Formula & Space group & Method & Total-energy difference E − E(ordered P$\bar{3}$1c) [meV/atom] \\
\hline
LiCaAlF6 & P312 & PET-MAD-S 1.6+D3(BJ) (machine-learned potential) & 1.149 \\